Computed values

crystal; symmetry; system; theory; result
ThCr2Si2-type BaRu2As2; I4/mmm; -; PBEsol; average DOS within approximately ±0.2 eV of the Fermi level 0.354 states/eV per atom
AuGa2; Fm-3m; -; RPBE; "average DOS within approximately ±0.2 eV of the Fermi level 0.339 states/eV per atom; Fermi-surface average of vF 11.01 10⁵ m/s; isotropic shear modulus μ (Hill approximation) 15.80 GPa; polycrystalline Young's modulus (Hill) 43.56 GPa; single-crystal elastic constant C11 73.43 GPa; single-crystal elastic constant C12 53.02 GPa"
B2 TiRu; Pm-3m; at 6 GPa; PBEsol; "average DOS within approximately ±0.2 eV of the Fermi level 0.267 states/eV per atom; Fermi-surface average of vF 6.880 10⁵ m/s; isotropic shear modulus μ (Hill approximation) 126.3 GPa; polycrystalline Young's modulus (Hill) 326.0 GPa; single-crystal elastic constant C11 488.4 GPa; single-crystal elastic constant C12 145.9 GPa"
WNbGeSi3; P4mm, #99; -; r2SCAN; "average DOS within approximately ±0.2 eV of the Fermi level 0.225 states/eV per atom; isotropic shear modulus μ (Hill approximation) 164.7 GPa; polycrystalline Young's modulus (Hill) 385.7 GPa; single-crystal elastic constant C11 331.2 GPa; single-crystal elastic constant C12 135.6 GPa; single-crystal elastic constant C13 96.58 GPa"